Relaxed structures from a DFT study of CuI adsorbed on Al-terminated θ-CuAl2(001) precovered with 6.8 CH3 per nm²

They can include metastable forms and reference structures, such as a clean host or a free molecule. Learned potentials proposed many of the starting structures, and made any amorphous part.

A slab (Al64C10Cu25H30I), relaxed in rev-vdW-DF2 with the first 48 atoms held:
130
Lattice="12.0884 0 0 0 12.0884 0 0 0 25" pbc="T T F"
Al 3.979 0.957 6
Al 10.023 0.957 6
Al 0.957 2.065 6
Al 7.001 2.065 6
Al 5.088 3.979 6
Al 11.132 3.979 6
Al 2.065 5.088 6
Al 8.11 5.088 6
Al 3.979 7.001 6
Al 10.023 7.001 6
Al 0.957 8.11 6
Al 7.001 8.11 6
Al 5.088 10.023 6
Al 11.132 10.023 6
Al 2.065 11.132 6
Al 8.11 11.132 6
Cu 0 0 7.218
Cu 6.044 0 7.218
Cu 3.022 3.022 7.218
Cu 9.066 3.022 7.218
Cu 0 6.044 7.218
Cu 6.044 6.044 7.218
Cu 3.022 9.066 7.218
Cu 9.066 9.066 7.218
Al 2.065 0.957 8.435
Al 8.11 0.957 8.435
Al 5.088 2.065 8.435
Al 11.132 2.065 8.435
Al 0.957 3.979 8.435
Al 7.001 3.979 8.435
Al 3.979 5.088 8.435
Al 10.023 5.088 8.435
Al 2.065 7.001 8.435
Al 8.11 7.001 8.435
Al 5.088 8.11 8.435
Al 11.132 8.11 8.435
Al 0.957 10.023 8.435
Al 7.001 10.023 8.435
Al 3.979 11.132 8.435
Al 10.023 11.132 8.435
Cu 0 0 9.653
Cu 6.044 0 9.653
Cu 3.022 3.022 9.653
Cu 9.066 3.022 9.653
Cu 0 6.044 9.653
Cu 6.044 6.044 9.653
Cu 3.022 9.066 9.653
Cu 9.066 9.066 9.653
Al 3.943 0.874 10.752
Al 0.888 2.068 10.801
Al 5.156 3.977 10.801
Al 2.101 5.171 10.751
Al 9.954 6.946 10.842
Al 6.981 8.116 10.761
Al 11.151 10.017 10.761
Al 8.179 11.187 10.842
Al 7.059 2.039 10.861
Al 11.073 4.006 10.861
Al 4.019 7.067 10.918
Al 1.01 8.086 10.856
Al 5.033 10.047 10.856
Al 2.025 11.066 10.918
Al 10.055 0.988 11.011
Al 8.078 5.056 11.011
Cu 3.022 3.022 11.961
Cu 6.056 0.005 12.105
Cu 12.076 6.04 12.104
Cu 9.066 9.066 12.058
Cu 6.029 6.067 12.161
Cu 0.016 12.067 12.161
Cu 9.066 3.022 12.269
Cu 3.022 9.066 12.254
Al 11.319 8.258 12.919
Al 6.811 9.876 12.918
Al 2.253 0.855 13.044
Al 5.085 2.163 13.012
Al 0.958 3.883 13.011
Al 3.792 5.19 13.043
Al 7.775 7.362 13.398
Al 10.355 10.775 13.394
Al 7.638 1.366 13.543
Al 11.162 1.884 13.536
Al 6.97 4.162 13.536
Al 10.492 4.681 13.54
Al 1.827 7.107 13.571
Al 4.878 7.906 13.61
Al 1.164 10.227 13.61
Al 4.216 11.026 13.571
Cu 3.021 3.023 14.309
C 8.406 7.438 15.283
H 9.46 7.75 15.305
H 8.666 10.395 15.299
C 9.721 10.706 15.278
C 7.544 1.149 15.516
C 11.298 1.617 15.506
C 6.834 4.433 15.505
C 10.582 4.901 15.513
C 1.371 7.037 15.515
C 4.671 11.094 15.516
C 4.741 7.592 15.581
C 1.3 10.543 15.581
H 11.691 0.621 15.747
H 6.443 5.43 15.743
H 0.341 7.363 15.723
H 5.7 10.763 15.724
H 4.576 0.055 15.842
H 7.67 0.112 15.845
H 6.545 1.482 15.835
H 11.584 4.577 15.833
H 10.447 5.937 15.841
H 1.472 5.989 15.842
H 4.36 6.594 15.844
H 7.827 8.234 15.779
H 10.299 9.913 15.779
H 1.681 11.54 15.845
H 12.017 2.354 15.894
H 6.113 3.698 15.894
H 8.293 6.519 15.864
H 9.832 11.629 15.854
H 8.286 1.775 16.031
H 10.349 1.758 16.041
H 7.783 4.291 16.041
H 9.846 4.269 16.028
H 5.734 7.709 16.041
H 4.08 8.339 16.04
H 1.96 9.795 16.041
H 0.306 10.426 16.039
H 2.05 7.639 16.132
H 3.989 10.495 16.131
I 3.024 3.019 16.729

A slab (Al64C10Cu25H30I), relaxed in rev-vdW-DF2 with the first 48 atoms held:
130
Lattice="12.0884 0 0 0 12.0884 0 0 0 25" pbc="T T F"
Al 3.979 0.957 6
Al 10.023 0.957 6
Al 0.957 2.065 6
Al 7.001 2.065 6
Al 5.088 3.979 6
Al 11.132 3.979 6
Al 2.065 5.088 6
Al 8.11 5.088 6
Al 3.979 7.001 6
Al 10.023 7.001 6
Al 0.957 8.11 6
Al 7.001 8.11 6
Al 5.088 10.023 6
Al 11.132 10.023 6
Al 2.065 11.132 6
Al 8.11 11.132 6
Cu 0 0 7.218
Cu 6.044 0 7.218
Cu 3.022 3.022 7.218
Cu 9.066 3.022 7.218
Cu 0 6.044 7.218
Cu 6.044 6.044 7.218
Cu 3.022 9.066 7.218
Cu 9.066 9.066 7.218
Al 2.065 0.957 8.435
Al 8.11 0.957 8.435
Al 5.088 2.065 8.435
Al 11.132 2.065 8.435
Al 0.957 3.979 8.435
Al 7.001 3.979 8.435
Al 3.979 5.088 8.435
Al 10.023 5.088 8.435
Al 2.065 7.001 8.435
Al 8.11 7.001 8.435
Al 5.088 8.11 8.435
Al 11.132 8.11 8.435
Al 0.957 10.023 8.435
Al 7.001 10.023 8.435
Al 3.979 11.132 8.435
Al 10.023 11.132 8.435
Cu 0 0 9.653
Cu 6.044 0 9.653
Cu 3.022 3.022 9.653
Cu 9.066 3.022 9.653
Cu 0 6.044 9.653
Cu 6.044 6.044 9.653
Cu 3.022 9.066 9.653
Cu 9.066 9.066 9.653
Al 10 0.892 10.746
Al 0.894 8.152 10.729
Al 6.915 2.091 10.808
Al 11.194 3.96 10.752
Al 8.111 5.173 10.8
Al 3.963 6.97 10.77
Al 5.137 9.97 10.83
Al 8.071 11.071 10.848
Al 1.008 2.028 10.868
Al 5.014 4.02 10.941
Al 2.048 5.034 10.869
Al 10.041 7.073 10.936
Al 11.063 10.074 10.877
Al 2.116 11.163 10.857
Al 4.024 0.985 10.991
Al 7.024 8.095 10.975
Cu 9.053 3.041 11.961
Cu 0.018 0.026 12.14
Cu 12.073 6.048 12.092
Cu 3.036 9.031 12.065
Cu 6.09 12.058 12.143
Cu 5.998 6.082 12.153
Cu 3.001 3.018 12.259
Cu 9.065 9.074 12.267
Al 0.784 9.789 12.929
Al 8.362 0.914 13.023
Al 11.145 2.256 13.012
Al 9.945 5.148 13.03
Al 2.134 6.856 12.959
Al 6.962 3.936 13.055
Al 4.032 11.04 13.138
Al 5.103 1.953 13.492
Al 7.969 7.044 13.495
Al 4.651 7.724 13.481
Al 1.545 1.457 13.615
Al 0.984 4.257 13.574
Al 4.135 4.893 13.588
Al 11.012 7.88 13.584
Al 7.491 10.518 13.599
Al 10.345 11.011 13.608
Cu 9.066 3.079 14.313
C 3.461 11.09 15.034
H 2.533 10.511 15.171
C 5.33 1.596 15.441
C 4.717 8.041 15.439
C 0.966 4.687 15.524
C 7.738 6.818 15.46
H 3.334 12.076 15.479
H 5.746 0.591 15.588
C 1.328 1.338 15.594
C 4.306 4.657 15.566
H 6.954 6.064 15.628
C 11.031 7.599 15.558
H 4.251 10.579 15.601
C 7.325 10.565 15.585
C 10.716 11.047 15.568
H 1.208 5.739 15.734
H 5.409 8.835 15.739
H 6.056 2.32 15.84
H 3.704 8.311 15.777
H 11.736 10.714 15.808
H 1.187 0.299 15.917
H 0.431 1.906 15.886
H 3.858 3.707 15.88
H 12.034 4.489 15.895
H 5.346 4.669 15.924
H 8.665 6.419 15.891
H 10.895 6.551 15.855
H 12.009 7.938 15.941
H 6.287 10.595 15.94
H 7.819 11.484 15.939
H 10.598 12.086 15.919
H 4.412 1.677 16.038
H 5.026 7.126 15.954
H 7.459 7.725 16.009
H 10.254 8.201 16.049
H 2.185 1.762 16.138
H 1.657 4.055 16.095
H 3.753 5.465 16.063
H 7.828 9.71 16.055
H 10.014 10.421 16.134
I 9.234 2.977 16.726

A slab (Al64C10Cu25H30I), relaxed in rev-vdW-DF2 with the first 48 atoms held:
130
Lattice="12.0884 0 0 0 12.0884 0 0 0 25" pbc="T T F"
Al 3.979 0.957 6
Al 10.023 0.957 6
Al 0.957 2.065 6
Al 7.001 2.065 6
Al 5.088 3.979 6
Al 11.132 3.979 6
Al 2.065 5.088 6
Al 8.11 5.088 6
Al 3.979 7.001 6
Al 10.023 7.001 6
Al 0.957 8.11 6
Al 7.001 8.11 6
Al 5.088 10.023 6
Al 11.132 10.023 6
Al 2.065 11.132 6
Al 8.11 11.132 6
Cu 0 0 7.218
Cu 6.044 0 7.218
Cu 3.022 3.022 7.218
Cu 9.066 3.022 7.218
Cu 0 6.044 7.218
Cu 6.044 6.044 7.218
Cu 3.022 9.066 7.218
Cu 9.066 9.066 7.218
Al 2.065 0.957 8.435
Al 8.11 0.957 8.435
Al 5.088 2.065 8.435
Al 11.132 2.065 8.435
Al 0.957 3.979 8.435
Al 7.001 3.979 8.435
Al 3.979 5.088 8.435
Al 10.023 5.088 8.435
Al 2.065 7.001 8.435
Al 8.11 7.001 8.435
Al 5.088 8.11 8.435
Al 11.132 8.11 8.435
Al 0.957 10.023 8.435
Al 7.001 10.023 8.435
Al 3.979 11.132 8.435
Al 10.023 11.132 8.435
Cu 0 0 9.653
Cu 6.044 0 9.653
Cu 3.022 3.022 9.653
Cu 9.066 3.022 9.653
Cu 0 6.044 9.653
Cu 6.044 6.044 9.653
Cu 3.022 9.066 9.653
Cu 9.066 9.066 9.653
Al 6.987 8.148 10.741
Al 3.935 0.903 10.79
Al 10.024 0.954 10.807
Al 0.935 2.074 10.764
Al 5.098 3.909 10.798
Al 8.146 5.076 10.762
Al 3.942 7.011 10.834
Al 10.037 6.999 10.815
Al 5.067 10.041 10.824
Al 8.098 11.11 10.819
Al 7.077 1.987 10.914
Al 11.095 3.986 10.852
Al 2.07 5.095 10.869
Al 0.97 8.111 10.887
Al 11.169 9.994 10.855
Al 2.073 11.144 10.852
Cu 12.082 0.016 12.101
Cu 3.022 2.995 12.103
Cu 5.92 5.942 12.066
Cu 9.088 9.035 12.113
Cu 3.094 9.092 12.125
Cu 9.125 2.947 12.181
Cu 12.044 6.032 12.174
Cu 6.084 11.976 12.181
Al 5.17 1.995 12.941
Al 8.222 6.779 12.919
Al 9.815 11.308 12.927
Al 0.749 3.784 12.967
Al 5.41 8.15 13.018
Al 7.086 3.946 13.131
Al 2.082 6.979 13.13
Al 0.996 10.032 13.104
Al 1.72 1.259 13.385
Al 10.695 7.66 13.542
Al 7.924 1.099 13.609
Al 10.932 1.776 13.618
Al 10.144 4.792 13.585
Al 7.341 10.107 13.613
Al 4.512 10.604 13.584
Al 4.412 4.434 13.698
Cu 6.363 6.101 14.39
C 2.494 6.954 15.067
C 0.653 9.976 15.051
C 2.228 1.131 15.299
H 3.555 6.782 15.293
H 11.823 10.524 15.305
H 3.31 1.019 15.448
H 2.259 7.965 15.43
C 7.412 1.534 15.505
C 10.501 7.852 15.511
H 0.604 8.989 15.514
H 1.501 10.511 15.499
C 10.942 1.347 15.577
C 3.856 4.16 15.598
C 10.253 4.575 15.566
H 1.892 6.229 15.635
C 7.767 10.18 15.562
C 4.366 10.665 15.569
H 11.304 0.321 15.735
H 6.331 1.393 15.67
H 2.762 4.066 15.657
H 1.712 0.332 15.843
H 1.931 2.087 15.754
H 7.653 2.571 15.791
H 9.546 7.392 15.804
H 10.463 8.904 15.815
H 8.787 10.541 15.762
H 4.305 3.209 15.927
H 9.885 3.593 15.887
H 11.279 4.699 15.946
H 3.335 10.692 15.937
H 9.614 5.334 16.038
H 7.679 9.158 15.963
H 4.839 9.75 15.96
H 4.9 11.529 15.994
H 9.957 1.431 16.053
H 11.629 2.029 16.101
H 11.308 7.349 16.065
H 7.065 10.818 16.114
H 7.938 0.859 16.197
H 4.189 4.948 16.28
I 6.746 6.432 16.77

A slab (Al64C10Cu25H30I), relaxed in rev-vdW-DF2 with the first 48 atoms held:
130
Lattice="12.0884 0 0 0 12.0884 0 0 0 25" pbc="T T F"
Al 3.979 0.957 6
Al 10.023 0.957 6
Al 0.957 2.065 6
Al 7.001 2.065 6
Al 5.088 3.979 6
Al 11.132 3.979 6
Al 2.065 5.088 6
Al 8.11 5.088 6
Al 3.979 7.001 6
Al 10.023 7.001 6
Al 0.957 8.11 6
Al 7.001 8.11 6
Al 5.088 10.023 6
Al 11.132 10.023 6
Al 2.065 11.132 6
Al 8.11 11.132 6
Cu 0 0 7.218
Cu 6.044 0 7.218
Cu 3.022 3.022 7.218
Cu 9.066 3.022 7.218
Cu 0 6.044 7.218
Cu 6.044 6.044 7.218
Cu 3.022 9.066 7.218
Cu 9.066 9.066 7.218
Al 2.065 0.957 8.435
Al 8.11 0.957 8.435
Al 5.088 2.065 8.435
Al 11.132 2.065 8.435
Al 0.957 3.979 8.435
Al 7.001 3.979 8.435
Al 3.979 5.088 8.435
Al 10.023 5.088 8.435
Al 2.065 7.001 8.435
Al 8.11 7.001 8.435
Al 5.088 8.11 8.435
Al 11.132 8.11 8.435
Al 0.957 10.023 8.435
Al 7.001 10.023 8.435
Al 3.979 11.132 8.435
Al 10.023 11.132 8.435
Cu 0 0 9.653
Cu 6.044 0 9.653
Cu 3.022 3.022 9.653
Cu 9.066 3.022 9.653
Cu 0 6.044 9.653
Cu 6.044 6.044 9.653
Cu 3.022 9.066 9.653
Cu 9.066 9.066 9.653
Al 0.925 2.099 10.757
Al 5.113 3.954 10.766
Al 10.042 6.989 10.826
Al 1.001 8.073 10.829
Al 6.977 8.149 10.763
Al 11.155 9.983 10.752
Al 5.042 10.06 10.828
Al 8.091 11.142 10.839
Al 3.961 0.937 10.867
Al 10.017 0.989 10.863
Al 7.057 2.025 10.876
Al 11.066 4.03 10.887
Al 2.086 5.114 10.858
Al 8.115 5.053 10.857
Al 3.964 6.978 10.853
Al 2.083 11.159 10.856
Cu 12.082 0.056 12.114
Cu 3.023 3.029 12.081
Cu 6.053 5.997 12.119
Cu 3.018 9.065 12.126
Cu 9.065 9.061 12.089
Cu 9.069 3.026 12.249
Cu 12.081 6.094 12.191
Cu 6.05 12.045 12.191
Al 0.769 3.832 12.949
Al 8.296 6.846 12.945
Al 5.278 2.218 12.962
Al 5.309 8.172 12.962
Al 0.719 9.963 12.956
Al 9.873 11.253 12.956
Al 1.729 1.303 13.382
Al 4.324 4.741 13.398
Al 7.971 1.072 13.519
Al 1.584 7.501 13.541
Al 4.444 10.643 13.532
Al 10.93 1.838 13.607
Al 7.211 4.221 13.599
Al 10.23 4.933 13.607
Al 10.85 8.03 13.576
Al 7.271 10.096 13.56
C 2.239 1.228 15.289
C 3.771 4.833 15.293
H 6.435 0.748 15.41
H 3.325 1.162 15.439
H 2.681 4.92 15.402
C 7.475 1.171 15.496
C 1.97 7.51 15.489
C 10.587 8.192 15.55
C 7.53 9.963 15.539
C 4.023 10.63 15.472
C 10.898 1.382 15.563
C 7.254 4.675 15.557
C 10.683 4.804 15.554
H 2.938 10.617 15.645
H 11.016 0.295 15.711
H 1.921 2.187 15.73
H 11.76 4.971 15.718
H 7.177 5.767 15.691
H 3.05 7.498 15.69
H 7.544 2.238 15.791
H 4.066 3.877 15.757
H 7.439 8.895 15.805
H 10.705 9.257 15.815
H 1.762 0.418 15.857
H 4.246 5.643 15.863
H 9.594 7.867 15.892
H 1.565 8.453 15.888
H 4.438 9.695 15.879
H 8.513 10.309 15.888
H 10.423 3.836 15.999
H 1.506 6.679 16.038
H 4.445 11.469 16.046
H 8.128 0.526 16.097
H 9.975 1.694 16.069
H 11.737 1.88 16.07
H 6.391 4.223 16.075
H 8.167 4.347 16.072
H 10.136 5.585 16.101
H 11.346 7.626 16.106
H 6.751 10.502 16.096
Cu 6.041 1.604 16.962
I 4.431 2.17 18.6

A slab (Al64C10Cu24H30), relaxed in rev-vdW-DF2 with the first 48 atoms held:
128
Lattice="12.0884 0 0 0 12.0884 0 0 0 25" pbc="T T F"
Al 3.979 0.957 6
Al 10.023 0.957 6
Al 0.957 2.065 6
Al 7.001 2.065 6
Al 5.088 3.979 6
Al 11.132 3.979 6
Al 2.065 5.088 6
Al 8.11 5.088 6
Al 3.979 7.001 6
Al 10.023 7.001 6
Al 0.957 8.11 6
Al 7.001 8.11 6
Al 5.088 10.023 6
Al 11.132 10.023 6
Al 2.065 11.132 6
Al 8.11 11.132 6
Cu 0 0 7.218
Cu 6.044 0 7.218
Cu 3.022 3.022 7.218
Cu 9.066 3.022 7.218
Cu 0 6.044 7.218
Cu 6.044 6.044 7.218
Cu 3.022 9.066 7.218
Cu 9.066 9.066 7.218
Al 2.065 0.957 8.435
Al 8.11 0.957 8.435
Al 5.088 2.065 8.435
Al 11.132 2.065 8.435
Al 0.957 3.979 8.435
Al 7.001 3.979 8.435
Al 3.979 5.088 8.435
Al 10.023 5.088 8.435
Al 2.065 7.001 8.435
Al 8.11 7.001 8.435
Al 5.088 8.11 8.435
Al 11.132 8.11 8.435
Al 0.957 10.023 8.435
Al 7.001 10.023 8.435
Al 3.979 11.132 8.435
Al 10.023 11.132 8.435
Cu 0 0 9.653
Cu 6.044 0 9.653
Cu 3.022 3.022 9.653
Cu 9.066 3.022 9.653
Cu 0 6.044 9.653
Cu 6.044 6.044 9.653
Cu 3.022 9.066 9.653
Cu 9.066 9.066 9.653
Al 3.942 0.881 10.728
Al 2.102 5.163 10.728
Al 7.063 2.04 10.85
Al 0.899 2.074 10.82
Al 5.145 3.97 10.82
Al 11.069 4.004 10.85
Al 9.943 6.944 10.837
Al 6.982 8.114 10.756
Al 11.15 10.018 10.756
Al 8.19 11.189 10.837
Al 4.014 7.071 10.887
Al 1.01 8.089 10.855
Al 5.034 10.043 10.855
Al 2.03 11.062 10.887
Al 10.064 0.994 11.016
Al 8.069 5.05 11.016
Cu 3.022 3.022 12.062
Cu 12.059 6.056 12.096
Cu 9.066 9.066 12.056
Cu 6.074 12.076 12.096
Cu 6.018 6.072 12.157
Cu 0.026 12.061 12.157
Cu 9.066 3.022 12.273
Cu 3.022 9.066 12.254
Al 11.311 8.263 12.912
Al 6.822 9.87 12.912
Al 2.321 0.796 12.974
Al 5.094 2.137 12.963
Al 0.95 3.907 12.963
Al 3.723 5.248 12.974
Al 7.776 7.356 13.388
Al 10.357 10.776 13.389
Al 7.63 1.372 13.537
Al 11.198 1.9 13.519
Al 6.934 4.144 13.518
Al 10.503 4.673 13.537
Al 1.806 7.12 13.587
Al 4.875 7.907 13.6
Al 1.169 10.225 13.6
Al 4.238 11.012 13.587
C 8.409 7.415 15.274
H 9.464 7.725 15.295
H 8.669 10.408 15.295
C 9.724 10.717 15.275
C 7.638 1.136 15.511
C 11.452 1.616 15.484
C 6.681 4.427 15.484
C 10.495 4.907 15.512
C 1.327 7.039 15.528
C 4.718 11.094 15.528
C 4.745 7.661 15.583
C 1.299 10.472 15.583
H 11.666 0.571 15.737
H 6.467 5.473 15.737
H 4.855 0.07 15.778
H 7.526 0.089 15.813
H 0.243 2.216 15.774
H 5.801 3.828 15.774
H 1.189 5.974 15.778
H 10.607 5.955 15.814
H 0.393 7.565 15.778
H 7.833 8.209 15.777
H 10.3 9.925 15.778
H 5.651 10.568 15.778
H 6.779 1.695 15.911
H 11.354 4.349 15.911
H 8.302 6.492 15.851
H 4.4 6.658 15.869
H 1.645 11.475 15.869
H 9.831 11.641 15.851
H 8.548 1.542 15.975
H 9.584 4.502 15.974
H 5.73 7.827 16.045
H 4.054 8.399 16.014
H 1.99 9.734 16.014
H 0.314 10.306 16.045
H 10.607 1.962 16.097
H 7.526 4.081 16.097
H 2.123 7.433 16.173
H 3.922 10.7 16.173
